## amorphous In-Ga-Zn oxide (In:Ga:Zn = 3:2:1), O atom (bonded to 2 In and 1 Ga; 2.44 Å from the defect) at an O vacancy holding two H (charge 0; as two H on metals; the missing O was bonded to 1 In, 1 Ga and 1 Zn; nearest metals Ga at 1.8 Å, Zn at 1.9 Å, In at 2.2 Å, Ga at 3.2 Å and Ga at 3.5 Å)
HSE06 on r2SCAN geometries results
remark: such values missed their lab check; a learned potential made the glass
¹⁷O NMR quadrupolar coupling parameter C_Q: 4.98 MHz

## amorphous In-Ga-Zn oxide (In:Ga:Zn = 3:1:1), O atom (bonded to 2 In and 1 Zn; 3.83 Å from the defect) at interstitial H (charge -1; as a hydroxyl; nearest metals Zn at 2.4 Å, In at 2.6 Å, Ga at 2.6 Å, In at 2.7 Å and In at 2.9 Å)
DFT (r2SCAN) results
remark: such values missed their lab check; a learned potential made the glass; metals trap two of the electrons, and in HSE06 such forms are almost never as stable as charge +1; includes a lasting rearrangement of the glass
¹⁷O NMR quadrupolar coupling parameter C_Q: 4.12 MHz
EFG tensor asymmetry: 0.31

## amorphous In-Ga-Zn-O (In:Ga:Zn = 1:1:2), O atom (bonded to 1 In, 1 Ga and 1 Zn; 2.93 Å from the defect) at an O vacancy with one H 2.4 Å away (charge -1; as H on metal; the missing O was bonded to 1 In, 1 Ga and 2 Zn; the metals nearest to the vacant site are Zn at 1.5 Å, Zn at 1.6 Å, In at 2.0 Å, Ga at 3.0 Å and Ga at 3.6 Å)
LAK on r2SCAN geometries results
remark: such values missed their lab check; a learned potential made the glass; it may ionize in a larger cell; metals trap two of the electrons, and in HSE06 such forms are almost never as stable as charge +1; includes a lasting rearrangement of the glass
¹⁷O NMR quadrupolar coupling parameter C_Q: 3.86 MHz

## amorphous In-Zn-O with In:Zn = 1:1, O atom (bonded to 1 In and 2 Zn at 1.91 to 2.11 Å), melt-quench model no. 5, without defects
LAK on r2SCAN geometries results
remark: such values missed their lab check; a learned potential made the glass
¹⁷O NMR quadrupolar coupling parameter C_Q: 3.96 MHz

## amorphous Ga-Zn-O with Ga:Zn = 1:5, O atom (bonded to 1 Ga and 3 Zn at 1.89 to 2.46 Å), melt-quench model no. 4, without defects
r2SCAN with semicore states results
remark: such values missed their lab check; a learned potential made the glass
¹⁷O NMR quadrupolar coupling parameter C_Q: 4.00 MHz

## amorphous In-Ga-Zn oxide (In:Ga:Zn = 1:4:1), O atom (bonded to 2 Ga and 1 Zn; 2.70 Å from the defect) at an O vacancy (charge +2; the missing O was bonded to 1 Ga and 2 Zn; nearest metals Ga at 2.2 Å, Zn at 2.4 Å, Zn at 2.6 Å, Ga at 3.2 Å and Ga at 3.5 Å)
DFT (r2SCAN) results
remark: such values missed their lab check; a learned potential made the glass; includes a lasting rearrangement of the glass
¹⁷O NMR quadrupolar coupling parameter C_Q: 5.10 MHz
EFG tensor asymmetry: 0.58

## amorphous Ga-Zn-O with Ga:Zn = 2:1, O atom (bonded to 2 Ga and 1 Zn; 2.53 Å from the defect) at interstitial H (charge -1; as a hydroxyl; nearest metals Ga at 2.4 Å, Zn at 2.4 Å, Zn at 2.5 Å, Ga at 3.0 Å and Ga at 3.4 Å)
HSE06 on r2SCAN geometries results
remark: such values missed their lab check; a learned potential made the glass; metals trap two of the electrons; includes a lasting rearrangement of the glass
¹⁷O NMR quadrupolar coupling parameter C_Q: 3.36 MHz

## amorphous Ga-Zn oxide (Ga:Zn = 5:1), O atom (bonded to 3 Ga; 3.95 Å from the defect) at interstitial H (charge +1; as a hydroxyl; nearest metals Ga at 2.4 Å, Ga at 2.4 Å, Ga at 2.8 Å, Ga at 3.0 Å and Ga at 3.1 Å)
DFT (r2SCAN) results
remark: such values missed their lab check; a learned potential made the glass
¹⁷O NMR quadrupolar coupling parameter C_Q: 5.36 MHz
EFG tensor asymmetry: 0.44

## amorphous Ga2O3, O atom (bonded to 3 Ga; to 4 Ga without the defect; 3.96 Å from the defect) at an O vacancy with one H 2.5 Å away (charge -1; as H on metal; the missing O was bonded to 3 Ga; the metals nearest to the vacant site are Ga at 1.1 Å, Ga at 1.6 Å, Ga at 2.5 Å, Ga at 3.1 Å and Ga at 3.4 Å)
LAK on r2SCAN geometries results
remark: such values missed their lab check; a learned potential made the glass; metals trap two of the electrons
¹⁷O NMR quadrupolar coupling parameter C_Q: 3.26 MHz

## amorphous Ga-Zn-O with Ga:Zn = 1:1, O atom (bonded to 3 Ga; 3.53 Å from the defect) at an O vacancy (charge +2; the missing O was bonded to 2 Ga and 1 Zn; nearest metals Ga at 2.7 Å, Ga at 3.2 Å, Ga at 3.3 Å, Zn at 3.4 Å and Ga at 3.5 Å)
LAK on r2SCAN geometries results
remark: such values missed their lab check; a learned potential made the glass; includes a lasting rearrangement of the glass
¹⁷O NMR quadrupolar coupling parameter C_Q: 4.98 MHz

## amorphous In-Ga-O with In:Ga = 3:1, O atom (bonded to 3 In at 2.04 to 2.19 Å), melt-quench model no. 7, without defects
r2SCAN with semicore states results
remark: such values missed their lab check; a learned potential made the glass
¹⁷O NMR quadrupolar coupling parameter C_Q: 4.81 MHz

## am-In₂O₃, O atom (bonded to 4 In at 2.09 to 2.30 Å), melt-quench model no. 5, without defects
LAK on r2SCAN geometries results
remark: such values missed their lab check; a learned potential made the glass
¹⁷O NMR quadrupolar coupling parameter C_Q: 1.42 MHz